YMg4Ga2 [P42/mnm] / r²SCAN / ⟨ε2^inter⟩ (800–2500 nm) 39